Simulation summary

The (110) face of RuIrGeSi (#99) (6.2 Å film) was studied in AM05, where its work function equals 4.86 eV.
The (110) face of fluorite-type CoSi2 (#225) (9.4 Å film) was studied in PBEsol, where its work function equals 4.97 eV. Experiment gives CoSi2 (Fm-3m) a work function of 4.4 eV.
Within optB88-vdW, the (0001) face of Ni3Sn (#194) (8.5 Å film) is found to have a work function of 4.73 eV.
Within PBEsol, the (100) surface of WMoIn2As2 (C2/m) (14.0 Å film) is found to have a work function of 4.15 eV.
Within r2SCAN, the (010) face of ordered W0.5Mo0.5O2 (#65) (14.0 Å film) is found to have a work function of 5.30 eV.
Within PBE, the (010) surface of CoNiB (Ima2) (7.4 Å film) is found to have a work function of 3.94 eV.
Within RPBE, a (100)-oriented slab of TaW (about 10 Å thick, with Nb for the outermost Ta) is found to have a work function of 3.74 eV.
Within PBEsol, the (001) face of cubic SrSi2 (4.9 Å film) is found to have a work function of 3.40 eV.
The (0001) face of hcp Al (11.7 Å film) was studied in PBE, where its work function equals 3.90 eV. Experiment gives Al (phase not stated) a work function of 4.41 eV (one particular crystal face).
Within SCAN, a freestanding sheet of NbSnS4 (#10) (2 layers) is found to have a work function of 5.78 eV.
Within PBEsol, the (0001) face of Ni2In3 (#164) (10.7 Å film) is found to have a work function of 4.09 eV.
A freestanding sheet of HfTaSe4 (under -3% of biaxial strain in its plane) was studied in PBE, where its work function equals 4.76 eV.
Within rev-vdW-DF2, the (110) face of Fe3Sn (#225) (8.4 Å film) is found to have a work function of 4.74 eV.
A freestanding sheet of VSnS2Se2 was studied in PBE, where its work function equals 5.65 eV.
The (010) face of ordered NiGe0.5Si0.5 (#11) (3.4 Å film) was studied in LDA, where its work function equals 4.74 eV.
A (100)-oriented slab of WP (about 11 Å thick) was studied in LDA, where its work function equals 5.15 eV.